magnesium substituting for zinc together with added hydrogen near the amorphous Al2O3/amorphous InGaZn4O7 interface, d_int = 2.4 Å (in a-InGaZn4O7, from interface #1) by DFT (r2SCAN) (remark: one site in one model; shallow levels aren't counted) → lowest-formation-energy charge state across the whole amorphous InGaZn4O7 band gap 1 e